{"formula": "YScO3", "sg": "P3m1", "xc": "GGA-PBEsol", "remark": "without LO-TO splitting", "highest optical phonon frequency at Γ [cm⁻¹]": 555}
{"formula": "MgZn₅O₆", "sg": "Cm, #8", "case": "+1.6% (001) biaxial strain", "xc": "MACE-MPA-0 (machine-learned potential)", "ΔE vs. the undeformed cell [meV/atom]": 4.002, "direction-averaged in-plane stress σ_ip (positive for tension) [GPa]": 3.161}
{"formula": "Li₂TaNbO₆", "sg": "P4/mmm, #123", "xc": "SevenNet-0 (machine-learned potential)", "cell volume per atom [Å3/atom]": 12.6}
{"formula": "VBGe2", "sg": "P3m1", "xc": "PET-OMat-S (machine-learned potential)", "formation enthalpy [eV per atom]": 0.37}